Computed values

formula, space group, case, method, remark, result
Ba2CrO3F, P4/nmm, "(100) facet, 7.9 Å film", r2SCAN+rVV10, -, largest atomic spin magnetic moment 2.459 Bohr magnetons
MgO2, Pa-3, "Ge on the Mg site, 1 in 16", DFT-LDA, doubtful: it includes the strain energy of another functional's geometry, energy of substitution 4.68 eV